Crystal  Symmetry  Case  Theory  Result
Mn2ZrCSi  Cmcm, #63  nonmagnetic calculation  DFT-r2SCAN  lattice constant a 3.653 Å; lattice constant c 6.599 Å; density 6.491 g/cm³; mean distance to the nearest neighbour 2.032 Å
NbWCr2  Fm-3m, #225  -  MACE-MPA-0 (machine-learned potential)  formation energy 0.03 eV per atom
AuCl3  P21/c  -0.5% biaxial strain in the (001) plane  rev-vdW-DF2  hole mass (harmonic mean over directions) 1.774 m_e; energy relative to the unstrained cell 0.155 meV/atom; mean in-plane stress, positive in tension -0.075 GPa
V6Ga2C  I4/mmm, #139  (100)-plane biaxial strain: -1.5%  DFT-r2SCAN  lattice constant c 6.838 Å; density 6.624 g/cm³; mean distance to the nearest neighbour 2.150 Å; shortest distance from C to its first shell of neighbours 1.954 Å; longest distance from C to its first shell of neighbours 2.043 Å